According to HSE06 (relaxed in HSE06), amorphous indium gallium tin oxide (In:Ga:Sn = 4:1:1 in atomic ratio) with interstitial hydrogen (averaged over samples, E_F at the CBM, relative to ½H2) (remark: a learned potential made the glass; not checked against measurements) has a formation energy at the most stable site (charge +1) of -1.53 eV and a formation energy at the most stable site (charge -1, counting only the hydride at -1) of 1.05 eV.
At the DD-PBE0 on HSE06 geometries level, Si on Al's site next to Y on Al's site in wurtzite AlN in P63mc (charge 0, spin 1/2, about C1 symmetry, nucleus: Si with 4 N at 1.76 to 1.87 Å, part of the defect and with the most spin) (remark: the isotropic part lacks core polarization) shows an isotropic ²⁹Si hyperfine coupling a of -85.4 MHz and an axial ²⁹Si hyperfine coupling b (A∥ = a + 2b) of -19.2 MHz.
According to DFT-r2SCAN, As_Ga at the P core of the perfect 60° dislocation in cubic GaP (gallium phosphide) in F-43m, cubic (Burgers vector 1/2⟨110⟩, line along ⟨110⟩, glide plane (111), core structure: glide set, with a 5/7 ring and a single period, one defect per 15.4 Å of line) (remark: this method missed its lab check in Si) has a binding energy to the dislocation (positive if they attract, Fermi level 0.38 eV above the valence band) of 1.36 eV and a binding energy to the dislocation (positive if they attract, Fermi level 1.11 eV above the valence band) of 1.17 eV.
At the DFT-r2SCAN level, polar Pca2₁ ZrO2 with cation-site fractions of 6.25% Mg and 12.5% Ta (fully relaxed, single Zr26Ta4Mg2O64 SQS) shows a mean static permittivity (at fixed strain) of 26.9, a static permittivity along the long axis a (at fixed strain) of 22.2, a static permittivity along b (at fixed strain) of 29.2 and a static permittivity along the polar axis c (at fixed strain) of 29.1.